Calculations on monoclinic Fr2Na3I5 (C2/m) with optB86b-vdW (remark: doubtful: it includes the strain energy of another functional's geometry) yield a formation energy of -1.6 eV per atom.

With r2SCAN+D3(BJ)-ATM, we obtain for monoclinic ZrAgGa (C2/m) a density of states within about 0.2 eV of the Fermi level of 0.557 states/eV per atom.

Calculations on orthorhombic MgVO3 (Cmcm) with HISS yield a bulk modulus of 126 GPa.

Calculations on LuSc3GaN5 (R3m) with PET-OMat-S (machine-learned potential) yield a shear modulus (Hill average) of 102.3 GPa, a Young's modulus (Hill average) of 259.7 GPa, an elastic constant C11 of 368.0 GPa, an elastic constant C12 of 118.4 GPa, an elastic constant C13 of 83.58 GPa and an elastic constant C33 of 383.3 GPa.

Calculations on orthorhombic Nb2V3Zn (Amm2) with PET-OMAD-S (machine-learned potential) yield a formation energy of 0.0 eV per atom.

Calculations on cubic LiYAuAl (F-43m) with PBEsol (remark: doubtful) yield a static dielectric constant of 27.

With PBEsol, we obtain for rhombohedral Ba4CaSe5 (R-3m) (applied [0001]–[1-100] shear of +3.38%) an energy relative to the unstrained cell of 3.995 meV/atom and a shear stress of 1.160 GPa.

With r2SCAN50, we obtain for rhombohedral CdHfO3 (R-3) (+2.4% (10-10) biaxial strain) a calculated band gap of 7.7 eV.